First-principles data

P4/nmm BiOI(001) on Pmc21 ScAlN2(010) [wurtzite (10-10)] by r2SCAN+rVV10 with HSE06 band edges => valence offset (film less substrate) -1.54 eV, conduction offset (film less substrate) -3.74 eV
cubic Rb₂PbCl₆(100) on a cubic Cs₂SnCl₆(100) substrate, coincidence cell 3 by r2SCAN+rVV10 with HSE06 band edges => valence offset (film less substrate) 0.0505 eV, conduction offset (film less substrate) -1.59 eV
Pm-3m RbMnF3(100) on P42/nmc ZrO2(001) by r2SCAN+rVV10 with HSE06 band edges => valence offset (film less substrate) 1.49 eV, conduction offset (film less substrate) 1.28 eV
P63mc CdSe(10-10) on P-3m1 Ge2Sb2Te5(0001) by r2SCAN+rVV10 with HSE06 band edges => valence offset (film less substrate) -0.895 eV, conduction offset (film less substrate) 0.229 eV
rhombohedral Cs₂O(101̄4) on a cubic KMnF₃(100) substrate by r2SCAN+rVV10 with HSE06 band edges => valence offset (film less substrate) 1.23 eV, conduction offset (film less substrate) -1.58 eV
cubic NaBr(100) on a tetragonal PrOCl(001) substrate by r2SCAN+rVV10 with HSE06 band edges (remark: 4f levels left out) => valence offset (film less substrate) 0.388 eV, conduction offset (film less substrate) -0.166 eV
cubic BaZrO₃(100) on a hexagonal LaSeF(101̄0) substrate by r2SCAN+rVV10 with HSE06 band edges => valence offset (film less substrate) -0.803 eV, conduction offset (film less substrate) 1.43 eV
cubic KCl(100) on a monoclinic Ba₂TiO₄(001) substrate, coincidence cell 2 by r2SCAN+rVV10 with HSE06 band edges => valence offset (film less substrate) -0.556 eV, conduction offset (film less substrate) 0.273 eV
Pna21 ZnSiN2(120) on P63/mmc AgAlO2(11-20) by r2SCAN+rVV10 with HSE06 band edges => valence offset (film less substrate) 0.275 eV, conduction offset (film less substrate) 2.28 eV
cubic CoAl₂O₄(100) on a monoclinic Al₂O₃(100) substrate by r2SCAN+rVV10 with HSE06 band edges => valence offset (film less substrate) -0.657 eV, conduction offset (film less substrate) -2.21 eV
rhombohedral Ga₂O₃(011̄2) on a rhombohedral ZnPtF₆(011̄2) substrate by r2SCAN+rVV10 with HSE06 band edges => valence offset (film less substrate) -0.282 eV, conduction offset (film less substrate) 0.0852 eV
P3121 AlPO4(0001) on R-3c IrF3(0001) by r2SCAN+rVV10 with HSE06 band edges => valence offset (film less substrate) -2.36 eV, conduction offset (film less substrate) 2.25 eV
cubic GaP(100) on a tetragonal SrWO₄(001) substrate by r2SCAN+rVV10 with HSE06 band edges => valence offset (film less substrate) 4.15 eV, conduction offset (film less substrate) 0.417 eV
Pnma MoO3(100) on P-4m2 Ga2AsP(100) [zincblende (110)] by r2SCAN+rVV10 with HSE06 band edges => valence offset (film less substrate) -2.97 eV, conduction offset (film less substrate) -1.53 eV
cubic MgSe₂(110) on a cubic Si(110) substrate, coincidence cell 3 by r2SCAN+rVV10 with HSE06 band edges => valence offset (film less substrate) -0.677 eV, conduction offset (film less substrate) 0.872 eV
olivine-type BeAl₂O₄(101) on a hexagonal AlN(112̄0) substrate by r2SCAN+rVV10 with HSE06 band edges => valence offset (film less substrate) -1.81 eV, conduction offset (film less substrate) 0.952 eV
orthorhombic SiSe₂(110) on a tetragonal Bi₂OS₂(001) substrate by r2SCAN+rVV10 with HSE06 band edges => valence offset (film less substrate) -0.741 eV, conduction offset (film less substrate) 0.976 eV
tetragonal CaMoO₄(001) on a monoclinic YNbO₄(010) substrate by r2SCAN+rVV10 with HSE06 band edges => valence offset (film less substrate) -0.313 eV, conduction offset (film less substrate) -0.677 eV
Pnma YAlO3(100) on Fd-3m Lu2Sn2O7(110) by r2SCAN+rVV10 with HSE06 band edges => valence offset (film less substrate) -0.238 eV, conduction offset (film less substrate) 2.67 eV
cubic Mg₂Ge(111) on a cubic ZnSe(110) substrate by r2SCAN+rVV10 with HSE06 band edges => valence offset (film less substrate) 1.21 eV, conduction offset (film less substrate) -0.707 eV
P-3m1 CaMg2N2(0001) on F-43m GaN(111)B, fit 3 by r2SCAN+rVV10 with HSE06 band edges => valence offset (film less substrate) -1.20 eV, conduction offset (film less substrate) -0.896 eV
orthorhombic perovskite YScO₃(001) on a rutile-type CoF₂(100) substrate by r2SCAN+rVV10 with HSE06 band edges => valence offset (film less substrate) -0.493 eV, conduction offset (film less substrate) 0.843 eV
tetragonal ZnGa₂S₄(100) on a hexagonal CdSe(112̄0) substrate by r2SCAN+rVV10 with HSE06 band edges => valence offset (film less substrate) -1.88 eV, conduction offset (film less substrate) 0.232 eV
P-3m1 MgBr2(0001) on P63/mmc TlInS2(0001) by r2SCAN+rVV10 with HSE06 band edges => valence offset (film less substrate) -3.81 eV, conduction offset (film less substrate) 0.865 eV